Formula	Symmetry	System	Functional	Remark	Result
Sn7S2Se2Te3	R-3m, rhombohedral	+2.4% biaxial (0001) strain at constant perpendicular cell length	r2SCAN meta-GGA	-	ΔE vs. the undeformed cell 10.90 meV per atom; ⟨σ_∥⟩ (tension positive) 2.476 GPa
rock-salt GaN	-	-1.5% isotropic strain within the (110) plane	N12	-	ΔE vs. the undeformed cell 6.276 meV per atom; ⟨σ_∥⟩ (tension positive) -8.036 GPa
tantalum molybdenum carbide Ta2Mo4C3	C2/m, monoclinic	-0.8% isotropic strain within the (001) plane	MACE-MPA-0 (machine-learned potential)	-	ΔE vs. the undeformed cell 1.929 meV per atom; ⟨σ_∥⟩ (tension positive) -3.062 GPa
Zr-Ta-Mn compound Zr2TaMn3	P4/mmm, tetragonal	under uniaxial strain of +0.8% in the [001] direction	SevenNet-l3i5 (machine-learned potential)	-	ΔE vs. the undeformed cell 0.319 meV per atom; uniaxial tensile stress (negative in compression) 0.791 GPa
Co-Ni compound CoNi4	I4/m, tetragonal	[110], [001] shear strain component = +1.5%	PET-OMat-S (machine-learned potential)	-	ΔE vs. the undeformed cell 1.028 meV per atom; shear stress 2.046 GPa
SrSb4O6Br2	I4/mmm	+1.5% biaxial strain in the (001) plane	rVV10	-	ΔE vs. the undeformed cell 4.277 meV per atom; ⟨σ_∥⟩ (tension positive) 2.425 GPa
Mg2Ni2Al	Immm	+2.25% shear strain between [001] and [100]	EAM (force field)	doubtful: it relaxed to a cell whose proportions differ from the given one's by over 8%	ΔE vs. the undeformed cell 0.396 meV per atom; shear stress 0.319 GPa
Pd-Cu-Sn compound PdCuSn4	P4/mmm, tetragonal	under uniaxial strain of +1.5% in the [001] direction	PET-OMat-S (machine-learned potential)	-	ΔE vs. the undeformed cell 0.413 meV per atom; uniaxial tensile stress (negative in compression) 0.363 GPa
α-TiPd	-	under uniaxial strain of -1% in the [001] direction	MACE-MPA-0 (machine-learned potential)	-	ΔE vs. the undeformed cell 0.768 meV per atom; uniaxial tensile stress (negative in compression) -1.571 GPa
Nb-Cu compound Nb7Cu	I4/mmm, tetragonal	[001], [100] shear strain component = +3.6%	PET-OMAD-S (machine-learned potential)	-	ΔE vs. the undeformed cell 1.807 meV per atom; shear stress 0.975 GPa
ZnSnCl6	R-3	-1.5% biaxial strain in the (0001) plane	DFT (PBEsol)	-	ΔE vs. the undeformed cell 1.912 meV per atom; ⟨σ_∥⟩ (tension positive) -0.770 GPa
cadmium zinc selenide CdZnSe2	P3m1, trigonal	-3.6% isotropic strain within the (0001) plane	PET-OMat-S+D3(BJ) (machine-learned potential)	-	ΔE vs. the undeformed cell 20.79 meV per atom; ⟨σ_∥⟩ (tension positive) -3.706 GPa
Ba2CuAgSb2	P-6m2	-1% uniaxial strain along [11-20]	PET-MAD-S 1.6 (machine-learned potential)	-	ΔE vs. the undeformed cell 0.742 meV per atom; uniaxial tensile stress (negative in compression) -0.805 GPa
cesium rubidium rhodium oxide Cs2RbRhO6	Fm-3m, cubic	-1% isotropic strain within the (001) plane	SevenNet-0 (machine-learned potential)	-	ΔE vs. the undeformed cell 0.678 meV per atom; ⟨σ_∥⟩ (tension positive) -0.512 GPa
scandium telluride ScTe2	Immm, orthorhombic	under uniaxial strain of +0.5% in the [010] direction	r2SCAN meta-GGA	doubtful	ΔE vs. the undeformed cell 0.239 meV per atom
Sr-Pd-Cu compound SrPdCu4	P-6m2, hexagonal	-1.5% isotropic strain within the (0001) plane	PET-MAD-S 1.6 (machine-learned potential)	-	ΔE vs. the undeformed cell 2.864 meV per atom; ⟨σ_∥⟩ (tension positive) -1.959 GPa
Sc4SiGeO10	I-4m2	+4.5% shear strain between [110] and [001]	PET-OMat-S+D3(BJ) (machine-learned potential)	-	ΔE vs. the undeformed cell 6.464 meV per atom; shear stress 3.668 GPa
Ca-Rh-Zn compound Ca2Rh3Zn	R-3m, rhombohedral	under uniaxial strain of -1% in the [0001] direction	PET-MAD-S 1.6 (machine-learned potential)	-	ΔE vs. the undeformed cell 1.009 meV per atom; uniaxial tensile stress (negative in compression) -1.776 GPa
In5AlAs4Sb2	Pmm2	+3.6% shear strain between [010] and [100]	r2SCAN meta-GGA	-	ΔE vs. the undeformed cell 2.278 meV per atom; shear stress 0.686 GPa
triclinic NbS3	-	[100], [010] shear strain component = +3%	GFN1-xTB (tight binding)	doubtful	ΔE vs. the undeformed cell 1.271 meV per atom; shear stress 0.832 GPa
rubidium rhodium oxide Rb3RhO4	I4/mmm, tetragonal	under uniaxial strain of -3% in the [100] direction	PET-OMat-S (machine-learned potential)	-	ΔE vs. the undeformed cell 3.671 meV per atom; uniaxial tensile stress (negative in compression) -1.874 GPa
indium antimonide InSb	-	+0.8% isotropic strain within the (110) plane	PET-MAD-S 1.6 (machine-learned potential)	-	ΔE vs. the undeformed cell 1.272 meV per atom; ⟨σ_∥⟩ (tension positive) 0.698 GPa
Mg-Nb-Au compound Mg3NbAu4	P4/mmm, tetragonal	+1% isotropic strain within the (001) plane	PET-OMat-S (machine-learned potential)	-	ΔE vs. the undeformed cell 0.578 meV per atom; ⟨σ_∥⟩ (tension positive) 0.537 GPa
tetragonal CaTiO3	I4/mcm	+1.5% uniaxial strain along [110], other dimensions held	SOGGA11	-	ΔE vs. the undeformed cell 1.638 meV per atom; uniaxial tensile stress (negative in compression) 3.912 GPa